{"compound": "hexagonal ruthenium (Ru)", "space_group": "#194", "system": "isolated [0001] nanowire with a diameter of 0.99 nm, made, 24 atoms per unit cell", "method": "PBEsol on rescaled r2SCAN geometries", "remark": "functionals differ widely on its moments", "N(EF) [states/(eV atom)]": 1.99}
{"compound": "NH3 on GaN(10-10) capped by one F per surface Ga and one H per surface N", "system": "molecular adsorption, coverage 1.01 nm⁻²", "method": "r2SCAN+rVV10", "energy cost of deforming the surface to its adsorbed geometry [eV]": 0.13, "deformation energy of the adsorbate [eV]": 0.00, "adsorbate-slab interaction energy, excluding deformation energies [eV]": -0.84, "ΔEc,nl on adsorption (nonlocal dispersion term) [eV]": -0.12, "zero-point energy change upon adsorption (ΔZPE) [eV]": 0.08, "highest harmonic wavenumber of the adsorbate [cm-1]": 3577}
{"compound": "ferroelectric Pca2_1 Hf0.5Zr0.5O2(001) film sandwiched between W(110) electrodes under short-circuit conditions", "system": "8 cation planes thick, ordered alloy, at +1% biaxial strain, bcc W strained to fit the film, abrupt single-domain model, polarization counted from cubic fluorite, planes counted from the interface that the polarization points away from", "method": "r2SCAN+rVV10", "remark": "not checked against measurements", "average cation Bader charge in cation layer 7 [e]": 2.66, "average cation Bader charge in cation layer 8 [e]": 2.28}
{"compound": "low-cristobalite SiO2(101) (single-silanol coverage: 4.9 nm⁻²)", "system": "band of the bend of OH bonded to Si (mixed with the Si-O stretch of OH bonded to Si; the lower in wavenumber of 2 such; 4 modes per cell) at the reacting site before the step O-H* + SiMe3Cl → O-SiMe2Cl* + CH4, A_cell = 1.6 nm²", "method": "DFT-PBEsol", "remark": "not checked against measurements; rough, from few k-points", "absolute IR intensity A per cell (E ∥ surface, both directions summed) [km/mol]": 450}
{"compound": "gas-phase reaction PMe2(OtBu) → PMe2 + OtBu", "method": "r2SCAN-D4//PBE0-D3(BJ)", "remark": "not checked against measurements", "bond strength as the dissociation enthalpy at T = 298 K [kJ mol⁻¹]": 328.5}
{"compound": "reaction SiBr* → Br* + Si* on Si-terminated hexagonal MoSi2(10-11)", "method": "harmonic transition-state theory on RPBE//rev-vdW-DF2", "remark": "the surface itself rearranges", "log10(k_rev/s⁻¹) at 300 °C, per site at unit coverages": 6.8}
{"compound": "4H-silicon carbide", "system": "interstitial titanium atom", "method": "hybrid DFT (HSE06)", "remark": "a lower state may be missing; this method missed its lab check on levels", "PL FWHM (300 K, hole capture, initial charge +1) [eV]": 0.42}
{"compound": "(0001)-oriented cobalt with a clean surface", "system": "etch step NF3(g) → 2 F (each on 3 Co) + NF (on 3 Co) (NF3 breaking its N-F bond), A = 0.84 nm² per surface cell", "method": "transition-state theory on r2SCAN+rVV10", "remark": "not checked against measurements", "log10 r (r in s⁻¹ per free site) from the gas phase at 1 Torr, 600 °C": 4.2}
{"compound": "CF2/θ-TaN(0001) with a full monolayer of NH on the next-layer N positions", "system": "molecular adsorption, coverage 1.12 nm⁻²", "method": "r2SCAN+rVV10", "remark": "an idealized termination; at best metastable, as a reacted form is lower in r2SCAN+rVV10; a bond of the surface opens", "energy cost of deforming the surface to its adsorbed geometry [eV]": 2.24, "deformation energy of the adsorbate [eV]": 0.04, "adsorbate-slab interaction energy, excluding deformation energies [eV]": -4.34, "ΔEc,nl on adsorption (nonlocal dispersion term) [eV]": -0.24, "zero-point energy change upon adsorption (ΔZPE) [eV]": 0.13, "highest harmonic wavenumber of the adsorbate [cm-1]": 1701}
{"compound": "ferroelectric Pca2_1 Hf0.5Zr0.5O2(001) film sandwiched between Mo(110) electrodes under short-circuit conditions", "system": "8 cation planes thick, ordered alloy, bcc Mo strained to fit the film, abrupt single-domain model, polarization counted from cubic fluorite, with Nb in place of all the outermost cations and 1/2 O added for each outermost cation at its top interface, polarized away from the top interface, planes counted from the interface that the polarization points away from", "method": "r2SCAN+rVV10", "remark": "not checked against measurements", "electronic density of states D(EF) in cation layer 1 [per eV per cation]": 0.25, "electronic density of states D(EF) in cation layer 2 [per eV per cation]": 0.0092, "electronic density of states D(EF) in cation layer 3 [per eV per cation]": 0.00051, "electronic density of states D(EF) in cation layer 4 [per eV per cation]": 3.7e-05, "electronic density of states D(EF) in cation layer 5 [per eV per cation]": 4.5e-05, "electronic density of states D(EF) in cation layer 6 [per eV per cation]": 0.00060}
{"compound": "the gas-phase dissociative ionization e⁻ + GeMe2(NMe2) → GeMe(NMe2) + CH3⁺ + 2 e⁻", "method": "r2SCAN-D4//ωB97X-D3(BJ)", "remark": "not checked against measurements", "thermodynamic threshold (T = 0 K) [eV]": 11.58}
{"compound": "Ge-doped InP (F-43m, 7.3×10²⁰ cm⁻³, 3.7% of P sites substituted)", "system": "regular array of uncharged dopant atoms, r2SCAN+rVV10-optimized cell of the undoped host, spin-orbit effects omitted", "method": "DFT (r2SCAN)", "remark": "the same calculation in HSE06 missed its lab check", "optical band gap widening [eV]": 0.183}
{"compound": "orthorhombic ordered Hf0.5Zr0.5O2", "space_group": "#65", "system": "interstitial tungsten atom, μi = μi(pure element) for every species", "method": "hybrid DFT (HSE06)", "remark": "a lower state may be missing; a hybrid suits this metal reservoir poorly; not checked against measurements", "ΔHf (EF = E_VBM + Eg/2) [eV]": 2.56, "equilibrium charge state for a mid-gap Fermi level [e]": 4, "energy of formation for net charge +5 with the electron chemical potential at the VBM [eV]": -10.62, "energy of formation for net charge +4 with the electron chemical potential at the VBM [eV]": -8.08, "energy of formation for net charge +3 with the electron chemical potential at the VBM [eV]": -5.14, "energy of formation for net charge +2 with the electron chemical potential at the VBM [eV]": -1.97}
{"compound": "amorphous 10:1:1 indium-gallium-zinc oxide", "system": "O atom (bonded to 2 In and 1 Ga; 2.82 Å from the defect) at an O vacancy holding two H (charge +2; as one H on metal and a hydroxyl; the missing O was bonded to 3 In; nearest metals In at 1.8 Å, In at 2.3 Å, In at 2.3 Å, In at 3.2 Å and In at 3.6 Å)", "method": "DFT (r2SCAN)", "remark": "not checked against measurements; a learned potential made the glass; without the cell's charged background, about 0.2 eV higher per unit of positive charge; with the core hole its sign may differ", "initial-state contribution to the O 1s binding energy shift from the average over O atoms in the defect-free film [eV]": -0.09, "initial-state ΔBE(O 1s) vs. the same atom without the defect [eV]": 0.12}
{"compound": "Cu2O(100) with 5.6×10¹⁴ cm⁻² bridging OH (copper native oxide model)", "system": "WCl5 adsorbed, 1.43 nm² supercell, gas pressure 10 Pa", "method": "transition-state theory on rev-vdW-DF2//r2SCAN+rVV10", "remark": "not checked against measurements; a lower, reacted state exists; an electron probably moves on adsorption; includes a rearrangement of the surface", "log10 of the equilibrium site occupancy (fraction of sites) by the intact molecule at 250 °C, neglecting reactions": -0.1}
{"compound": "layered hexagonal (held flat) Al0.67Sc0.33N with B on 4.17% of the cation sites", "system": "stress-free, one quasi-random Al30Sc16B2N48 cell", "method": "r2SCAN+rVV10", "remark": "not checked against measurements", "energy above the wurtzite phase [meV per formula unit]": 111.5}
{"compound": "fully passivated Si(100)-2×1 with one NH2 on each dimer atom along one side of the row and one H on each along the other", "system": "band of the wag of NH2 bonded to Si (mixed with the Si-N stretch of NH2 bonded to Si; 4 modes per cell) at the reacting site before the step N-H* + HfCl4 → N-HfCl3* + HCl, A_cell = 1.2 nm²", "method": "rev-vdW-DF2", "intensity-weighted centroid of the harmonic frequencies [cm-1]": 518}
{"compound": "Al vacancy on Al-terminated D023 Al3Zr(110)", "system": "unreconstructed, termination with the lowest surface energy", "method": "DFT (r2SCAN)", "remark": "this method missed its lab check on pure metals' adatoms", "migration barrier along [-110] [eV]": 1.30, "diffusion activation energy parallel to [-110], including the defect formation energy, for the stoichiometric crystal at 300 °C [eV]": 1.99, "migration energy perpendicular to [-110] [eV]": 1.30, "total activation energy of diffusion (E_form + E_mig), direction perpendicular to [-110], stoichiometric crystal at 300 °C [eV]": 1.99}
{"compound": "oxygen vacancy with added hydrogen and fluorine near the interface between amorphous SiO2 and amorphous InGaZnO4 (model 2)", "system": "within non-crystalline SiO2, 1.7 Å from interface no. 1", "method": "hybrid DFT (HSE06)", "remark": "one site in one model; includes a wider rearrangement of the stack; the defect moves or rebonds away from this site; not checked against measurements", "binding energy (positive if bound) relative to a free H atom and a free F atom (charge +2 before and after) [eV]": 7.94, "binding energy (positive if bound) relative to a free H atom and a free F atom (Fermi level at the VBM of amorphous InGaZnO4) [eV]": 7.94, "binding energy (positive if bound) relative to a free H atom and a free F atom (Fermi level at mid-gap of amorphous InGaZnO4) [eV]": 7.94}
{"compound": "β-Si3N4(0001) with 6.0 OH and 6.0 NH per nm²", "system": "etch step (*N)2SiF2 + H2O(g) → (*N)SiF2(OH) + *NH (H2O breaking the Si-N back bond; once the site has reacted with 1 HF; the site also has a dative bond to *NH2), 1.50 nm² cell", "method": "HSE06-D3(BJ)//r2SCAN+rVV10", "remark": "not checked against measurements; the surface is metastable, as it has a lower form", "adsorption energy E_ads before reaction (negative = exothermic) [eV]": -0.78, "energy of the product state with respect to the non-interacting reactants [eV]": 0.05}
{"compound": "unstrained Si0.5Ge0.5(001) with an overlayer of SiO2", "system": "O atom (bonded to 2 Si at 1.59 to 1.66 Å with an angle of 134°; 3.4 Å from the defect's centre; 1.5 Å into the amorphous SiO2 from the interface) at a Ge dangling bond (backed by two Si and one Ge) (charge -1; 0.3 Å into the Si0.5Ge0.5 from the interface) in a stack", "method": "r2SCAN ΔSCF on HSE06 geometries", "remark": "atoms' shifts narrowly missed their lab check; one small model of the interface; the alloy is an ordered stand-in", "O 1s chemical shift relative to the same atom in the absence of the defect [eV]": -0.76}
{"compound": "NHNH adsorbed on Mo(111)", "method": "rev-vdW-DF2", "remark": "this method missed its lab check on binding energies", "adsorption free energy in the harmonic approximation at 200 °C and 10 Pa [eV]": -1.75, "adsorption free energy in the harmonic approximation at 300 °C and 10 Pa [eV]": -1.49, "adsorption free energy in the harmonic approximation at 400 °C and 10 Pa [eV]": -1.24}
{"compound": "amorphous 2:2:1 indium-gallium-zinc oxide", "system": "O atom (bonded to 1 In, 1 Ga and 2 Zn; 3.15 Å from the defect) at interstitial H (charge +1; as a hydroxyl; nearest metals Ga at 2.3 Å, Zn at 2.5 Å, Zn at 2.9 Å, In at 3.0 Å and In at 3.1 Å)", "method": "HSE06 on r2SCAN geometries", "remark": "such values missed their lab check; a learned potential made the glass", "electric quadrupole coupling constant C_Q of the O-17 nucleus [MHz]": 1.27}
{"compound": "CH3CHCHC(CH3)O on the Al/Sc-terminated (111) surface of Al3Sc", "method": "r2SCAN+rVV10//rev-vdW-DF2", "remark": "the same calculation in rev-vdW-DF2 missed its lab check", "adsorption energy E_ads (negative = bound) [eV]": -2.39, "E_f [CH4(g)/H2O(g)/H2(g) reference] [eV]": 3.69}